DFT results

| Compound | Symmetry | System | Method | Remark | Result |
|---|---|---|---|---|---|
| cubic AlSb (aluminum antimonide) | F4̄3m | glide on (111) with slip vector 1/2[11̄0], glide-type plane, not shuffle | DFT (r2SCAN) | not checked against measurements | γ_usf, relaxed parallel as well as perpendicular to the slip plane 1130 mJ/m²; position of the unstable stacking fault as a fraction of the slip vector (normal and lateral relaxation) 0.25 |
| Y-doped tetragonal (P42/nmc) ZrO₂ with Y on 6.25% of cation sites and compensating vacancies on 1.56% of O sites | - | polar-phase (001) in-plane lattice, ε_∥ = 0%, this phase in its lowest-energy epitaxial orientation, single quasirandom Zr₃₀Y₂O₆₃ supercell | DFT (LDA) | not checked against measurements | shortest lattice parameter of the pseudocubic cell 5.032 angstrom; median of the three pseudocubic lattice parameters 5.035 angstrom; largest pseudocubic lattice parameter 5.220 angstrom |
| one Bi atom on free-standing monolayer 1H-WSe2 with O in place of one Se of the upper face | - | where it lands from above | r²SCAN+rVV10 | - | net atomic charge of Bi from Bader analysis 0.13 e; Hirshfeld magnetic moment of Bi 2.58 μ_B; net spin magnetization 3 μ_B; shortest Bi-O distance 3.09 angstrom |
| amorphous InGaZnO4 of low density (4.75 g/cm³) | - | In atom (neighbours O at 2.05, 2.07, 2.10, 2.18 and 2.28 Å; nearest metal Zn at 3.00 Å; 3.04 Å from the defect) at interstitial H (charge 0; as H on metal; nearest metals Zn at 1.7 Å, In at 2.6 Å, In at 2.8 Å, In at 3.0 Å and Ga at 3.2 Å) | DFT (r2SCAN) | a learned potential made the glass; the structure isn't a minimum in HSE06; this method's Ga and In couplings were 30 to 70% too small in two measured radicals; the isotropic part lacks core polarization; this form is never the stable one in HSE06 | isotropic hyperfine constant A_iso of ¹¹⁵In -24.0 MHz; principal hyperfine parameter A_ii of ¹¹⁵In (smallest in magnitude) -23.1 MHz; ¹¹⁵In A-tensor principal value (middle by absolute value) -23.6 MHz; ¹¹⁵In hyperfine interaction along the principal axis of strongest coupling -25.3 MHz |
| SiO2 on the polar faces of 4H-SiC (model 4) | - | O atom (bonded to 2 Si at 1.63 to 1.65 Å with an angle of 131°; 3.0 Å from the defect's centre; 0.9 Å into the amorphous SiO2 from the interface at the Si face (0001) of 4H-SiC) at a regular C-C bond with added H (charge -1; 0.5 Å into the 4H-SiC from the interface at the Si face (0001) of 4H-SiC) in a stack | HSE06 ΔSCF | atoms' shifts narrowly missed their lab check; one small model of the interface; the named bond stays whole, and another breaks | ΔBE(O 1s) vs. the interior mean of defect-free amorphous SiO₂ -1.30 eV |
| free-standing (011) slab of polar orthorhombic (Pca21) HfO₂ with 8 cation layers | - | unpassivated film, in-plane lattice biaxially strained by -1.5%, c is the polar axis, surface names follow its pre-relaxation polarization | PBEsol on r²SCAN+rVV10 geometries | not checked against measurements | relative energy of the identically strained bulk counterpart (unstrained monoclinic P21/c bulk taken as zero) 78.7 meV per cation |
| gas-phase reaction TeF2 + H2O → TeF(OH) + HF | - | - | ωB97M-V//PBE0-D3(BJ) | not checked against measurements; the barrier from the reactants' complex may be much higher | Δ‡H (one step, 298 K, from separated reactants) 17.7 kJ mol⁻¹; one-step Gibbs activation energy at 298 K and 1 bar with respect to the free reactants 62 kJ mol⁻¹; one-step Gibbs activation energy at 500 K and 1 bar with respect to the free reactants 93 kJ mol⁻¹; one-step Gibbs activation energy at 700 K and 1 bar with respect to the free reactants 123 kJ mol⁻¹ |
| beta-Si3N4 | P63/m | interstitial Pt, charge +1, spin 1/2, about Ci symmetry, nucleus: Si with 4 N at 1.71 to 1.77 Å, 2.8 Å from the atom with the most spin, mean of 2 alike | r²SCAN on HSE06 geometries | the isotropic part lacks core polarization | ²⁹Si isotropic hf coupling (A_xx + A_yy + A_zz)/3 4.68 MHz; anisotropic ²⁹Si hyperfine constant b (A∥ = a + 2b) -0.53 MHz |
| gas-phase dissociation AlMe(NMe2)⁻ → Al(NMe2) + CH3⁻ | - | - | ωB97M-V//ωB97X-D3(BJ) | not checked against measurements | fragmentation energy at 0 K 2.56 eV |
| gas-phase dissociation GaCl(OMe)⁺ → GaCl + OCH3⁺ (rearranged) | - | - | ωB97M-V//ωB97X-D3(BJ) | not checked against measurements | fragmentation energy at 0 K 0.74 eV |
| hexagonal GaN (gallium nitride) | P6₃mc | substitutional Ti on the Ga site at the (101̄0) IDB*, net charge +1 e | HSE06 on r²SCAN geometries | not checked against measurements | ΔE_seg (site adjacent to the fault plane, nearest position, negative = segregation favored) -0.088 eV; ΔE_seg (most favorable site near the fault, negative = segregation favored) -0.139 eV |
| isolated neutral Sc–Sb diatomic system | - | lowest state identified, atoms colliding head-on, vs. initial relative kinetic energy | scalar-relativistic PBE0 | not checked against measurements | classical turning point at 1000 eV 0.607 angstrom; classical turning point at 3000 eV 0.4176 angstrom |
| surface-bound CO₂ on silicon-terminated CoSi₂(111) | - | - | r²SCAN+rVV10//rev-vdW-DF2 | the same calculation in rev-vdW-DF2 missed its lab check | adsorption energy E_ads (negative = bound) -0.91 eV; E_f [H₂O(g)/CH₄(g)/H₂(g) reference] 1.42 eV |
| gaseous WOS | - | name: oxosulfidotungsten | PBE0-D3(BJ)//ωB97X-D3(BJ) | a ground state's spin is unsure | triplet energy relative to the singlet (without ZPE) -0.05 eV |
| polar orthorhombic ZrO₂ | - | N interstitial (Nᵢ) | hybrid DFT (HSE06) | a lower state may be missing; the host's gap may be too narrow; this method missed its lab check | transition level ε(-1/-3) measured from the VBM 3.53 eV; transition level ε(-1/-3) measured down from the CBM 1.99 eV |
| gas-phase reaction GaMe2(OPh) → GaMe2 + OPh | - | - | PBE0-D3(BJ) | not checked against measurements | reaction enthalpy for bond cleavage at 298 K 327.6 kJ mol⁻¹; entropy change of the reaction at 298 K and 1 bar 172 J/(mol K) |
| amorphous HfO₂ layer between (001)-oriented TaN electrodes | - | model's 12 N atoms bonded to five Ta in the electrode in a stack | PBEsol on r²SCAN geometries | atoms' shifts narrowly missed their lab check; one small model of the interface | average initial-state shift of the nitrogen 1s binding energy with respect to its mean value inside the electrode -0.45 eV; minimum initial-state N 1s binding energy minus the mean value inside the electrode -0.66 eV; N 1s ΔBE (initial state, max) vs. the electrode-interior average -0.28 eV |
| OH-terminated α-quartz SiO₂(0001) (9.7 geminal OH per nm²) after uptake of 1.4 HF per nm² | - | A = 1.44 nm² per surface cell | r²SCAN+rVV10 | - | mean atoms-in-molecules (AIM) charge by Bader partitioning for added H with O coordination number 1 0.59 e; average H-O distance for added H with 1 bonded O neighbors 0.961 angstrom |
| amorphous phase of In-Ga-Zn-O with 1:4:1 cation stoichiometry | - | O atom (bonded to 1 In and 3 Ga; to 1 In and 2 Ga without the defect; 3.81 Å from the defect) at interstitial H (charge -1; as a hydroxyl; nearest metals Ga at 2.4 Å, Zn at 2.5 Å, Zn at 2.5 Å, Ga at 2.8 Å and In at 3.0 Å) | DFT (r2SCAN) | not checked against measurements; a learned potential made the glass; it may ionize in a larger cell; metals trap two of the electrons, and in HSE06 such forms are almost never as stable as charge +1; without the cell's charged background, about 0.2 eV higher per unit of positive charge; with the core hole its sign may differ | initial-state O 1s core-level binding energy shift relative to the O average in the defect-free film 0.01 eV; defect-induced initial-state shift in the O 1s binding energy of the same atom 0.09 eV |
| the gas-phase dissociative ionization e⁻ + COS → CS⁺ + O + 2 e⁻ | - | - | B2GP-PLYP-D3(BJ)//ωB97X-D3(BJ) | not checked against measurements; spin-contaminated | minimum energy thermochemically required for the reaction at 0 K 18.42 eV |
| amorphous In-Ga-Zn oxide (In:Ga:Zn = 2:2:1) | - | O atom (bonded to 2 Ga and 1 Zn at 1.81 to 1.93 Å), defect-free, quenched sample 1 | LAK on r²SCAN geometries | such values missed their lab check; a learned potential made the glass | ¹⁷O quadrupolar coupling constant C_Q 5.36 MHz |
| vapor-phase elimination of atomic F from CoHF₂ to give CoHF | - | - | ωB97M-V//ωB97X-D3(BJ) | not checked against measurements | energy required to break the bond at T = 0 K 3.56 eV |
| Mg:HfO₂ in the antipolar Pbca phase, 3.12 cation% Mg, with compensating V_O on 1.56% of O sites | - | polar-phase (111) in-plane lattice, ε_∥ = -2%, this phase in its lowest-energy epitaxial orientation, single quasirandom Hf₃₁MgO₆₃ supercell | DFT (LDA) | not checked against measurements | shortest lattice parameter of the pseudocubic cell 4.921 angstrom; median of the three pseudocubic lattice parameters 4.979 angstrom; largest pseudocubic lattice parameter 5.135 angstrom |
| gaseous N,N'-dimethyl-2,4-pentanediimine (enamine) (Hnacnac) | - | N atom (bonded to H and 2 C; donating an H bond to N), isolated-molecule calculation | RPBE ΔSCF on r²SCAN+rVV10 geometries | - | N 1s ionization potential (IP, relative to vacuum, aligned to one experimental line) 404.30 eV; N 1s binding energy shift relative to N bonded to 3 H in gas-phase NH₃ -1.22 eV |
| Pt(111) (clean surface) | - | reaction RuCp2 → C10H9Ru* + H* (by C-H scission; RuCp2 = bis(cyclopentadienyl)ruthenium), slab cell with a surface area of 1.07 nm² | RPBE//r²SCAN+rVV10 | r2SCAN+rVV10 missed its lab check on barriers; a higher saddle may lie on the way; its electronic state is in doubt | transition-state level, with the zero of energy at the separated reactants 1.69 eV |
| Ia-3 In₂O₃ containing 1.9×10²¹ Tl atoms/cm³ in place of 6.25% of the In atoms | - | ordered neutral dopants, site CN = 6 (O neighbors), undoped-host lattice (r2SCAN), site sym. 2, w/o SOC | HSE06 on r²SCAN geometries | not checked against measurements; another form is close in energy, and other methods may prefer it | host-core-aligned shift of the valence band maximum (VBM) with doping 0.010 eV; unfolded spectral weight of the valence band maximum 98 %; Tl contribution to the valence band maximum 1.3 %; CBM shift upon doping, with host-core alignment -0.140 eV; spectral weight retained by the conduction band edge 98 %; atom-projected weight of Tl at the conduction band edge E_C 7.9 % |
| gas-phase reaction BH2(CF3) → BH2 + CF3 | - | - | a collision-limit estimate on PBE0-D3(BJ) | not checked against measurements | log10 of the upper limit to the high-pressure-limit rate constant (s⁻¹) at 200 °C -27.5; log10 of the upper limit to the high-pressure-limit rate constant (s⁻¹) at 300 °C -19.6; log10 of the upper limit to the high-pressure-limit rate constant (s⁻¹) at 400 °C -14.1 |
| wurtzite ZnO | P63mc | Cu on Zn's site next to F on O's site, charge +1, Cs symmetry | RPBE at r²SCAN's lattice | - | average F–Zn bond length over 3 bonds to the defect F 2.100 angstrom |
| conversion of one Mo(C₆H₆)₂(g) with 6 HCHO(g) to Mo(s), releasing 6 C₂H₂(g), 6 CO(g) and 6 H₂(g) | - | - | ωB97M(2) with measured sublimation enthalpies | the same calculation in ωB97M-V missed its lab check | enthalpy of reaction at 298 K 11.58 eV |
| amorphous GaZnO_x (Ga/Zn = 1/1) | - | O atom (bonded to 2 Ga and 1 Zn; 3.05 Å from the defect) at an O vacancy (charge +2; the missing O was bonded to 1 Ga and 2 Zn; nearest metals Ga at 1.8 Å, Zn at 2.1 Å, Zn at 2.2 Å, Ga at 3.2 Å and Zn at 3.5 Å) | DFT (r2SCAN) | such values missed their lab check; a learned potential made the glass | ¹⁷O quadrupolar coupling constant C_Q 5.36 MHz; electric-field-gradient (EFG) asymmetry η 0.14 |
| amorphous phase of In-Ga-Zn-O with 3:1:2 cation stoichiometry | - | O atom (bonded to 4 In at 2.10 to 2.40 Å), pristine, quenched model 7 | r²SCAN with semicore states | such values missed their lab check; a learned potential made the glass | ¹⁷O quadrupolar coupling constant C_Q -1.71 MHz |
| amorphous InGaO_x (In/Ga = 3/1) | - | O atom (bonded to 4 In; 2.75 Å from the defect) at an O vacancy (charge +2; the missing O was bonded to 4 In; nearest metals In at 2.3 Å, In at 2.3 Å, In at 2.5 Å, In at 3.0 Å and In at 3.2 Å) | DFT (r2SCAN) | such values missed their lab check; a learned potential made the glass; includes a lasting rearrangement of the glass | ¹⁷O quadrupolar coupling constant C_Q -2.10 MHz; electric-field-gradient (EFG) asymmetry η 0.58 |